* the reaction Ir(CH3NC(CH3)NCH2)(CO)2* → Ir(CO)2* + CH3NC(CH3)NCH2* on Ir(111): harmonic transition-state theory on RPBE//rev-vdW-DF2 log10 of the forward rate constant in s⁻¹ (200 °C) 9.6, log10 of the forward rate constant in s⁻¹ (300 °C) 10.1, log10 of the forward rate constant in s⁻¹ (400 °C) 10.5, log10 of the backward rate constant in s⁻¹ (300 °C, per site at unit coverages) 3.6
* the reaction Ru(cyclo[CCHCHCHCHCH])(chd)* → Ru(chd)* + cyclo[CCHCHCHCHCH]* on Ru(10-15), chd: 1,3-cyclohexadiene: harmonic transition-state theory on rev-vdW-DF2 (remark: this method missed its lab check on barriers) log10 of the forward rate constant in s⁻¹ (200 °C) -2.5, log10 of the forward rate constant in s⁻¹ (300 °C) 0.2, log10 of the forward rate constant in s⁻¹ (400 °C) 2.1, log10 of the backward rate constant in s⁻¹ (300 °C, per site at unit coverages) -2.1
* the reaction SiHN(CH3)2* → N(CH3)2* + SiH* on Si-terminated PtSi(011) (axes b < a < c): harmonic transition-state theory on optB88-vdW//rev-vdW-DF2 (remark: the same calculation in rev-vdW-DF2 missed its lab check on barriers) log10 of the forward rate constant in s⁻¹ (200 °C) 8.1, log10 of the forward rate constant in s⁻¹ (300 °C) 9.0, log10 of the forward rate constant in s⁻¹ (400 °C) 9.6, log10 of the backward rate constant in s⁻¹ (300 °C, per site at unit coverages) 7.5
* the reaction Al(CH3)Br* → Al(CH3)* + Br* on Mo(110): harmonic transition-state theory on r²SCAN+rVV10//rev-vdW-DF2 (remark: the same calculation in rev-vdW-DF2 missed its lab check on barriers; a bond is so stretched that an adsorbate may be little more than its pieces) log10 of the forward rate constant in s⁻¹ (200 °C) 12.2, log10 of the forward rate constant in s⁻¹ (300 °C) 12.2, log10 of the forward rate constant in s⁻¹ (400 °C) 12.2
* the reaction Al(CH3CH(CH2)CH3)3* → Al(CH3CH(CH2)CH3)2* + CH3CH(CH2)CH3* on Al/Ir-terminated IrAl(110): harmonic transition-state theory on optB88-vdW//rev-vdW-DF2 (remark: the same calculation in rev-vdW-DF2 missed its lab check on barriers; no saddle, as the path falls straight to the products) log10 of the forward rate constant in s⁻¹ (200 °C) 12.8, log10 of the forward rate constant in s⁻¹ (300 °C) 12.8, log10 of the forward rate constant in s⁻¹ (400 °C) 12.8, log10 of the backward rate constant in s⁻¹ (300 °C, per site at unit coverages) 4.3, log10 of the reaction probability per collision from the gas (300 °C) 0.0
* AlCl₃I(ads) → AlCl₂I(ads) + Cl(ads) on Al-terminated θ-phase CuAl₂(001): harmonic transition-state theory on r²SCAN+rVV10//rev-vdW-DF2 (remark: the same calculation in rev-vdW-DF2 missed its lab check on barriers) log10 of the forward rate constant in s⁻¹ (200 °C) 11.4, log10 of the forward rate constant in s⁻¹ (300 °C) 11.6, log10 of the forward rate constant in s⁻¹ (400 °C) 11.8, log10 of the backward rate constant in s⁻¹ (300 °C, per site at unit coverages) 10.8
* reaction Al(C2H5)2(Cp)* → Al(C2H5)(Cp)* + C2H5* on Al/Ni-terminated NiAl(110): harmonic transition-state theory on rev-vdW-DF2 (remark: this method missed its lab check on barriers) log10 of the forward rate constant in s⁻¹ (200 °C) 9.1, log10 of the forward rate constant in s⁻¹ (300 °C) 9.8, log10 of the forward rate constant in s⁻¹ (400 °C) 10.3, log10 of the backward rate constant in s⁻¹ (300 °C, per site at unit coverages) 9.3, log10 of the reaction probability per collision from the gas (300 °C) 0.0
* decomposition of adsorbed Ti(HN(CH$_{3}$)$_{2}$)(NH$_{2}$) to adsorbed Ti(NH$_{2}$) and HN(CH$_{3}$)$_{2}$ species on the N/Ti-terminated (100) surface of TiN: harmonic transition-state theory on rev-vdW-DF2 (remark: this method missed its lab check on barriers) log10 of the forward rate constant in s⁻¹ (200 °C) 2.6, log10 of the forward rate constant in s⁻¹ (300 °C) 4.3, log10 of the forward rate constant in s⁻¹ (400 °C) 5.6, log10 of the backward rate constant in s⁻¹ (300 °C, per site at unit coverages) 8.5
* the reaction SiF2I* → SiFI* + F* on Ni/Si-terminated NiSi(010) (axes b < a < c): harmonic transition-state theory on RPBE//rev-vdW-DF2 log10 of the forward rate constant in s⁻¹ (200 °C) 7.2, log10 of the forward rate constant in s⁻¹ (300 °C) 8.2, log10 of the forward rate constant in s⁻¹ (400 °C) 8.8, log10 of the backward rate constant in s⁻¹ (300 °C, per site at unit coverages) 3.3
* dissociation of adsorbed hfac into CF$_{2}$C(O)CHC(CF$_{3}$)O* and F* on Cu(111), hfac: hexafluoroacetylacetonate: harmonic transition-state theory on rev-vdW-DF2 (remark: this method missed its lab check on barriers) log10 of the forward rate constant in s⁻¹ (200 °C) 3.3, log10 of the forward rate constant in s⁻¹ (300 °C) 4.9, log10 of the forward rate constant in s⁻¹ (400 °C) 6.0, log10 of the backward rate constant in s⁻¹ (300 °C, per site at unit coverages) 6.0
* reaction CH2NH* → CH2* + NH* on Mo/Si-terminated tetragonal MoSi2(110): harmonic transition-state theory on optB88-vdW//rev-vdW-DF2 (remark: the same calculation in rev-vdW-DF2 missed its lab check on barriers) log10 of the forward rate constant in s⁻¹ (200 °C) 0.2, log10 of the forward rate constant in s⁻¹ (300 °C) 2.7, log10 of the forward rate constant in s⁻¹ (400 °C) 4.4, log10 of the backward rate constant in s⁻¹ (300 °C, per site at unit coverages) -3.8, log10 of the reaction probability per collision from the gas (300 °C) 0.0
* reaction Al(N(CH3)2)(Cp)* → Al(N(CH3)2)* + (Cp)* on Al-terminated γ-TiAl(110): harmonic transition-state theory on r²SCAN+rVV10//rev-vdW-DF2 (remark: the same calculation in rev-vdW-DF2 missed its lab check on barriers; the slab's lower magnetic state isn't used) log10 of the forward rate constant in s⁻¹ (200 °C) 4.0, log10 of the forward rate constant in s⁻¹ (300 °C) 5.7, log10 of the forward rate constant in s⁻¹ (400 °C) 6.9, log10 of the backward rate constant in s⁻¹ (300 °C, per site at unit coverages) 12.0
* Si$_{2}$H$_{6}$_ads + F_ads → SiH$_{3}$SiH$_{2}$_ads + HF_ads over IrSi(011) with Si termination (cell axes b < a < c): harmonic transition-state theory on RPBE//rev-vdW-DF2 (remark: the path may rise further; only an estimate, as no saddle converged) log10 of the forward rate constant in s⁻¹ (200 °C, per site at unit coverages) 7.8, log10 of the forward rate constant in s⁻¹ (300 °C, per site at unit coverages) 8.5, log10 of the forward rate constant in s⁻¹ (400 °C, per site at unit coverages) 9.0
* elementary step CH$_{3}$CH$_{2}$CH* + * → CH$_{3}$CH$_{2}$C* + H* on Al$_{3}$Ti(110) with Al termination: harmonic transition-state theory on optB88-vdW//rev-vdW-DF2 (remark: the same calculation in rev-vdW-DF2 missed its lab check on barriers) log10 of the forward rate constant in s⁻¹ (200 °C) 8.7, log10 of the forward rate constant in s⁻¹ (300 °C) 9.5, log10 of the forward rate constant in s⁻¹ (400 °C) 10.1, log10 of the backward rate constant in s⁻¹ (300 °C, per site at unit coverages) 10.3
* the reaction CCHCHCCHC* → CCHCHC* + CHC* on Si-terminated C49-TiSi2(021) (axes a < c < b): harmonic transition-state theory on RPBE//rev-vdW-DF2 log10 of the forward rate constant in s⁻¹ (200 °C) -2.1, log10 of the forward rate constant in s⁻¹ (300 °C) 0.4, log10 of the forward rate constant in s⁻¹ (400 °C) 2.2, log10 of the backward rate constant in s⁻¹ (300 °C, per site at unit coverages) 3.6
* the reaction MoOI2* → MoOI* + I* on Si-terminated Mo3Si(110): harmonic transition-state theory on rev-vdW-DF2 (remark: this method missed its lab check on barriers) log10 of the forward rate constant in s⁻¹ (200 °C) 9.6, log10 of the forward rate constant in s⁻¹ (300 °C) 10.1, log10 of the forward rate constant in s⁻¹ (400 °C) 10.4, log10 of the backward rate constant in s⁻¹ (300 °C, per site at unit coverages) 12.0
* the reaction HCOOH* → HCOO* + H* on Rh(211): harmonic transition-state theory on rev-vdW-DF2 (remark: this method missed its lab check on barriers) log10 of the forward rate constant in s⁻¹ (200 °C) 10.5, log10 of the forward rate constant in s⁻¹ (300 °C) 10.9, log10 of the forward rate constant in s⁻¹ (400 °C) 11.2, log10 of the backward rate constant in s⁻¹ (300 °C, per site at unit coverages) 3.2, log10 of the reaction probability per collision from the gas (300 °C) 0.0
* the reaction CoH(PF3)2* → CoH(PF3)* + PF3* on Co(0001): harmonic transition-state theory on r²SCAN+rVV10//rev-vdW-DF2 (remark: the same calculation in rev-vdW-DF2 missed its lab check on barriers; an earlier saddle may be higher; the saddle is mainly another motion than the bond's breaking) log10 of the forward rate constant in s⁻¹ (200 °C) 10.5, log10 of the forward rate constant in s⁻¹ (300 °C) 11.0, log10 of the forward rate constant in s⁻¹ (400 °C) 11.3
* surface reaction Al(N(CH$_{3}$)$_{2}$)2Cl(ads) → Al(N(CH$_{3}$)$_{2}$)2(ads) + Cl(ads) on CoAl(110) with mixed Al/Co termination: harmonic transition-state theory on optB88-vdW//rev-vdW-DF2 (remark: the same calculation in rev-vdW-DF2 missed its lab check on barriers; the barrier may be far too high, as the path may not begin at the reactant's lowest pose) log10 of the forward rate constant in s⁻¹ (200 °C) 9.4, log10 of the forward rate constant in s⁻¹ (300 °C) 10.2, log10 of the forward rate constant in s⁻¹ (400 °C) 10.8, log10 of the backward rate constant in s⁻¹ (300 °C, per site at unit coverages) 10.9, log10 of the reaction probability per collision from the gas (300 °C) 0.0